DFT results

According to r²SCAN, GaNi4Ca in Cmmm, No. 65 has a R(450 nm) of 55 %, a R(550 nm) of 60 %, a R(633 nm) of 62 % and a R(650 nm) of 62 %.

According to r²SCAN, SrAsF5 in Pbcm, No. 57 has a conduction-band density-of-states effective mass of 1.3 m_0, an effective conduction band density of states (300 K) of 3.7e+19 per cm³, a ΔE to next CB of 0.07 eV, an effective mass (holes) of 3.1 m_0, a mh* (DOS) of 3.6 m_0 and a VB effective density of states at 300 K of 1.7e+20 per cm³.